GFN1-xTB (tight binding) predicts that cubic SiGe3C4 in P-43m has an energy of mixing from SiC and GeC in the F-43m structure of -57.52 meV/atom.